Simulation summary

At the r²SCAN level, Fe4CoPt3 in I4/mmm, tetragonal shows an electronic density of states at the Fermi level N(EF) of 0.85 per eV per atom.
At the r²SCAN level, Sc3Pt4In in Pmma, orthorhombic shows an interband part of Im ε(ω) at a photon energy of 3 eV of 6.2 and an interband part of Im ε(ω) at a photon energy of 5 eV of 13.
At the r²SCAN level, YV2B6 in P6/mmm, hexagonal shows a real part of the dielectric function at 633 nm of 5.3 and a dielectric loss factor ε″ at 633 nm wavelength of 21.
According to r²SCAN, Y2ZrIr4Ge3 in P-4m2, tetragonal has a number of electrons in occupied 4d states per Y atom of 1.9, a centre of gravity of the occupied Y 4d states with respect to the Fermi energy of -2.78 eV, a number of electrons in occupied 4d states per Zr atom of 3.0, a centre of gravity of the occupied Zr 4d states with respect to the Fermi energy of -2.94 eV, a number of electrons in occupied 5d states per Ir atom of 8.1 and a centre of gravity of the occupied Ir 5d states with respect to the Fermi energy of -3.10 eV.
According to r²SCAN, Hf4SnAsN2 in P-6m2, hexagonal has an electronic density of states at the Fermi level N(EF) of 0.27 per eV per atom.
According to r²SCAN, Ba2CuGeSi2 in Fmmm, orthorhombic has an intraband plasma frequency of 1.17 eV, a Fermi velocity vF (rms) of 3.08 ×10⁵ m/s, a product of resistivity and mean free path of 117 ×10⁻¹⁶ Ω m², a ħω_p,min of 0.81 eV, a maximum plasma frequency of 1.48 eV and a resistivity–mean free path product along the best axis of 82.3 ×10⁻¹⁶ Ω m².
According to r²SCAN, Sc2FeC2 in Pnma has a magnetic moment per atom of 0.1 μ_B/atom.
At the r²SCAN level, Ba3CuGa2 in C2/c, monoclinic shows a partial DOS of Ba 5d states at EF per eV and Ba atom of 0.89, a partial DOS of Cu 3d states at EF per eV and Cu atom of 0.10, a partial DOS of Ga 4s states at EF per eV and Ga atom of 0.018 and a partial DOS of Ga 4p states at EF per eV and Ga atom of 0.49.
At the r2SCAN+U level, Mg3MnO4 in I4/mmm, tetragonal shows a shear modulus of 111 GPa, a Young's modulus of 271 GPa, a Poisson ratio of 0.22, a volumetric mass density of 4.06 g/cm^3, a bulk modulus of 163 GPa and a universal anisotropy index A^U of 0.19.
At the r²SCAN level, Sc5NiAg4 in P4/mmm, tetragonal (remark: metallic, and in good metals electrons carry most of the heat) shows a K/μ of 2.72, a longitudinal sound velocity vL of 4.72 km/s, a transverse sound velocity of 2.34 km/s, an average speed of sound of 2.63 km/s, a TD of 293 K and a minimal lattice thermal conductivity (k_min) of 0.73 W m-1 K-1.
According to r²SCAN, Rb2HPO3 in Pnma has an average Bader volume of Rb of 26.6 Å³, an average Bader volume of H of 12.6 Å³, an average Bader volume of P of 3.8 Å³ and an average Bader volume of O of 18.9 Å³.
According to r²SCAN, Mg4Cu2Zn3 in C2/m, monoclinic has a single-crystal elastic constant C46 of -20.3 GPa.
According to r²SCAN, Mn3Pd2Au6 in C2/m, monoclinic has a Mn–Au nearest-neighbor distance of 2.65 Å, a Mn–Pd nearest-neighbor distance of 2.73 Å and an Au–Au nearest-neighbor distance of 2.75 Å.
According to r2SCAN+rVV10, Rb2BiHBr6 in Cm, monoclinic has a computed direct band gap with SOC of 2.89 eV.
According to r²SCAN, Mg8Pd2In in C2/m, monoclinic has a single-crystal elastic constant C46 of 6.6 GPa.
At the r²SCAN level, Ti2Rh3Sn2 in R3m, rhombohedral shows a partial DOS of Ti 3d states at EF per eV and Ti atom of 1.10, a partial DOS of Rh 4d states at EF per eV and Rh atom of 0.73, a partial DOS of Sn 5s states at EF per eV and Sn atom of 0.019 and a partial DOS of Sn 5p states at EF per eV and Sn atom of 0.37.